DFT results

With r2SCAN, we obtain for Ba2SmReO6 [Fm-3m, cubic] a first-neighbor distance r(Re–O) of 1.96 Å, a first-neighbor distance r(Sm–O) of 2.28 Å and a first-neighbor distance r(Ba–O) of 3.00 Å.

Calculations on 1T-ZrTe2 [P-3m1, trigonal] with r2SCAN+rVV10 yield a first-neighbor distance r(Zr–Te) of 2.90 Å.

With r2SCAN, we obtain for Ca2CrN3 [P-1] a first-neighbor distance r(Cr–N) of 1.69 Å and a first-neighbor distance r(Ca–N) of 2.42 Å.

With r2SCAN, we obtain for YP3O9 [P21/m, monoclinic] a first-neighbor distance r(P–O) of 1.48 Å and a first-neighbor distance r(Y–O) of 2.23 Å.

Calculations on SrIrPtSn2 [P4/nmm, tetragonal] with r2SCAN yield a first-neighbor distance r(Ir–Sn) of 2.60 Å, a first-neighbor distance r(Pt–Sn) of 2.68 Å and a first-neighbor distance r(Sr–Pt) of 3.45 Å.

Calculations on V3GaC2 [P63/mmc, hexagonal] with r2SCAN yield a first-neighbor distance r(V–C) of 1.99 Å and a first-neighbor distance r(V–Ga) of 2.70 Å.

Calculations on TiCrC [P-62m, hexagonal] with r2SCAN yield a first-neighbor distance r(Cr–C) of 2.11 Å and a first-neighbor distance r(Ti–C) of 2.34 Å.

Calculations on Ac3Si2S8I [C2/c, monoclinic] with r2SCAN+rVV10 yield a first-neighbor distance r(Si–S) of 2.11 Å, a first-neighbor distance r(Ac–S) of 3.01 Å and a first-neighbor distance r(Ac–I) of 3.46 Å.

With r2SCAN+U, we obtain for SrMnO3 [C2221] a first-neighbor distance r(Mn–O) of 1.87 Å and a first-neighbor distance r(Sr–O) of 2.58 Å.

Calculations on MnGaGe [P4/nmm, tetragonal] with r2SCAN yield a first-neighbor distance r(Ga–Ge) of 2.50 Å and a first-neighbor distance r(Mn–Ge) of 2.61 Å.

Calculations on SrPdF4 [I4/mcm] with r2SCAN yield a first-neighbor distance r(Pd–F) of 1.99 Å and a first-neighbor distance r(Sr–F) of 2.50 Å.

Calculations on MnPtCl6 [C2, monoclinic] with r2SCAN+U+rVV10 yield a first-neighbor distance r(Pt–Cl) of 2.33 Å and a first-neighbor distance r(Mn–Cl) of 2.51 Å.

Calculations on perovskite CuSeO3 [Pnma, orthorhombic] with r2SCAN yield a first-neighbor distance r(Se–O) of 1.71 Å and a first-neighbor distance r(Cu–O) of 1.91 Å.

Calculations on Sr4IrO6 [R-3c] with r2SCAN yield a first-neighbor distance r(Ir–O) of 2.06 Å and a first-neighbor distance r(Sr–O) of 2.46 Å.

Calculations on Sc2VO5 [P1, triclinic] with r2SCAN+U yield a first-neighbor distance r(V–O) of 1.71 Å and a first-neighbor distance r(Sc–O) of 2.04 Å.

With r2SCAN+rVV10, we obtain for PdTeSe4 [C2/m, monoclinic] a first-neighbor distance r(Pd–Se) of 2.54 Å and a first-neighbor distance r(Te–Se) of 2.79 Å.

Calculations on ZnSn3Sb4 [R3m, rhombohedral] with r2SCAN+rVV10 yield a first-neighbor distance r(Zn–Sb) of 2.58 Å and a first-neighbor distance r(Sn–Sb) of 2.81 Å.

With r2SCAN, we obtain for YbAgSi [P-62m, hexagonal] a first-neighbor distance r(Ag–Si) of 2.68 Å and a first-neighbor distance r(Yb–Si) of 2.95 Å.

With r2SCAN+rVV10, we obtain for AgTa2F12 [P-1, triclinic] a first-neighbor distance r(Ta–F) of 1.84 Å and a first-neighbor distance r(Ag–F) of 2.10 Å.

With r2SCAN+rVV10, we obtain for ordered Sb2Se2.25S0.75 [P-1, triclinic] a first-neighbor distance r(Sb–S) of 2.46 Å and a first-neighbor distance r(Sb–Se) of 2.60 Å.

With r2SCAN+rVV10, we obtain for Na2PtBr6 [R-3, rhombohedral] a first-neighbor distance r(Pt–Br) of 2.49 Å and a first-neighbor distance r(Na–Br) of 2.93 Å.

With r2SCAN+rVV10, we obtain for Y2GeI2 [R-3m] a first-neighbor distance r(Y–Ge) of 2.89 Å and a first-neighbor distance r(Y–I) of 3.15 Å.

Calculations on ordered MgI1.5Cl0.5 [C2/m, monoclinic] with r2SCAN+rVV10 yield a first-neighbor distance r(Mg–Cl) of 2.52 Å and a first-neighbor distance r(Mg–I) of 2.85 Å.

With r2SCAN+rVV10, we obtain for Ba2MgPd [R3m, rhombohedral] a first-neighbor distance r(Mg–Pd) of 2.69 Å, a first-neighbor distance r(Ba–Pd) of 3.49 Å and a first-neighbor distance r(Ba–Mg) of 3.51 Å.